Simulation summary

formula & space group & case & theory & remark & result \\
\hline
Mo$_{2}$Al$_{3}$ & C2/m & - & PBEsol & - & volume 14.9 Å³ per atom \\
Hf$_{2}$GaN & P6$_{3}$/mmc & uniaxial [1$\bar{1}$00] strain of +1.5% & PBEsol & without LO-TO splitting & top optical phonon 552 cm⁻¹ \\
molybdenum mononitride (MoN) & P6$_{3}$/mmc & +1.2% (10$\bar{1}$0) biaxial strain & PBEsol & - & lowest optical phonon at the zone centre (negative if imaginary) 107.0 cm⁻¹ \\
YScAu$_{2}$Ge$_{2}$ & P3m1 & - & BEEF-vdW & - & energy of formation -0.70 eV per atom \\
Ga$_{3}$BN$_{2}$As$_{2}$ & Cm & - & HSE06 & - & calculated band gap 0.00 eV \\
TiCu$_{3}$ & Fm$\bar{3}$m & - & RPA@PBEsol & doubtful: it includes the strain energy of another functional's geometry & energy of formation -0.07 eV per atom \\
BaPd2Sn2 & C2/m & +1.6% uniaxial strain along [100] & PBEsol & without LO-TO splitting & top optical phonon 186 cm⁻¹ \\
AlBN2 & Pmc21 & at 2 GPa & LDA & - & volume 7.8 Å³ per atom \\
HfSnPt2Se8 & P2/m & -2.4% uniaxial strain along [100] & r2SCAN+D3(BJ) & - & lattice constant a 6.232 Å; lattice constant b 3.778 Å; lattice constant c 11.95 Å; density 7.790 g/cm³; mean distance to the nearest neighbour 2.551 Å; shortest distance from Se to its first shell of neighbours 2.515 Å \\
AgGaSiSe$_{4}$ & I$\bar{4}$ & - & PBEsol & - & elastic constant C13 32.24 GPa; elastic constant C33 57.79 GPa; elastic constant C44 29.93 GPa; Poisson's ratio (Hill average) 0.265; longitudinal speed of sound in a polycrystal 3.561 km/s; transverse speed of sound in a polycrystal 2.015 km/s \\
magnesium peroxide (MgO$_{2}$) & Cmcm & - & PBEsol+D3 & - & volume 10.2 Å³ per atom \\
BaSr$_{2}$NiO$_{4}$ & C2/c & - & HSE06 & - & volume 16.5 Å³ per atom \\